HISS gives an As vacancy close to the interface between Al<sub>2</sub>O<sub>3</sub> and the cation-terminated (001) surface of In<sub>0.5</sub>Ga<sub>0.5</sub>As (at 4.9 Å into In<sub>0.5</sub>Ga<sub>0.5</sub>As off interface 1, the cation-terminated In<sub>0.5</sub>Ga<sub>0.5</sub>As (001) upper face bordering Al<sub>2</sub>O<sub>3</sub>, with bonds to 2 Ga and 2 In) (remark: one site in one model; one charge is only metastable; includes a wider rearrangement of the stack; the same calculation in HSE06 missed its lab check) an ε(+1/-1) − E<sub>VBM</sub>, In<sub>0.5</sub>Ga<sub>0.5</sub>As of 1.04 eV and an ε(-1/-2) − E<sub>VBM</sub>, In<sub>0.5</sub>Ga<sub>0.5</sub>As of 1.40 eV.